Simulation summary

Compound; Symmetry; Method; Result
Sc3Ru3SiP2; P-62m; DFT-r2SCAN; "interband ε_2 at 0.5 eV 7.1; interband ε_2 at 0.75 eV 7.2; interband ε_2 at 1 eV 6.3; interband ε_2 at 1.25 eV 8.8; interband ε_2 at 1.5 eV 14; interband ε_2 at 2 eV 24"
LiTl2SbO6; R3; DFT-r2SCAN; "⟨V_Bader⟩(Li) 3.3 Å3; ⟨V_Bader⟩(Tl) 16.1 Å3; ⟨V_Bader⟩(Sb) 9.0 Å3; ⟨V_Bader⟩(O) 13.4 Å3"
TaNbAu; P2_1/m; DFT-r2SCAN; "stiffness matrix element C44 79.4 GPa; stiffness matrix element C55 61.4 GPa; stiffness matrix element C66 46.1 GPa; stiffness matrix element C15 0.3 GPa; stiffness matrix element C25 16.5 GPa; stiffness matrix element C35 -17.6 GPa"
BaCa2; Immm; DFT-r2SCAN; resistivity–mean free path product along the worst axis 39.7 ×10⁻¹⁶ Ω m²
HfZrO4; P4/nbm; DFT-HSE06; "theoretical min. direct gap 5.57 eV; theoretical band gap with SOC 5.50 eV; theoretical lowest direct bandgap including spin-orbit interaction 5.56 eV"
Ba7Ge(BO3)6; R-3; DFT-r2SCAN; "⟨V_Bader⟩(Ba) 24.0 Å3; ⟨V_Bader⟩(Ge) 6.3 Å3; ⟨V_Bader⟩(B) 1.6 Å3; ⟨V_Bader⟩(O) 15.6 Å3"
KTi4Cl11; P1; r2SCAN+U; "N_v at room temperature 2.3e+20 cm^-3; VB1–VB2 splitting in the spin channel of the VBM 0.01 eV; depth of the opposite-spin valence-band top below the VBM 0.00 eV"
BaGaSn; P-6m2; DFT-r2SCAN; total DOS at the Fermi energy calculated with SOC 0.44 per eV per atom
CuScSn2S5; Cmc2_1; DFT-r2SCAN; "3p orbital population per S atom (occupied states) 4.7; S 3p-band center vs. VBM (occupied states) -3.38 eV"
Sr2Ru2Ga3; C2/m; DFT-r2SCAN; "reflectance at 450 nm 41 %; reflectance at 550 nm 48 %; reflectance at 633 nm 54 %; reflectance at 650 nm 54 %"
ZrNi6Ge6; P6/mmm; DFT-r2SCAN; average interband contribution to Im(ε) in the 800–2500 nm range 25
Mn2GaCr3Se8; R-3m; DFT-HSE06; theoretical electronic band gap 1.06 eV